DFT results

[PBE] hexagonal CaTi2B6 (No. 191): volume = 9.6 Å³/atom